{"compound": "bare (0001)-oriented ruthenium surface", "system": "ordered monolayer of the phosphonic acid C6H7O3P (R-PO(OH)2 → RPO3H* + ½ H2, R = phenyl), 4.54 molecules per square nanometre, with 2 in the computational cell", "method": "rev-vdW-DF2", "remark": "this kind of calculation missed its lab check", "ML thickness (top atom of uncoated substrate to top atom of film, leaving out H) [Å]": 7.3}
{"compound": "bare monoclinic HfO2(-111)", "system": "ordered monolayer of the carboxylic acid C13H23F3O2 (R-COOH → RCOO* + H*, R = 12,12,12-trifluorododecyl, H* on a surface anion), 4.58 molecules per nm², 2 per cell", "method": "rev-vdW-DF2", "remark": "this kind of calculation missed its lab check", "ML thickness (top atom of uncoated substrate to top atom of film, leaving out H) [Å]": 14.7}